{"compound": "Fe2Mn2Ni11Pd", "space_group": "Amm2", "system": "+2% biaxial strain in the (100) plane", "method": "SevenNet-l3i5 (machine-learned potential)", "cell volume per atom [Å³/atom]": 12}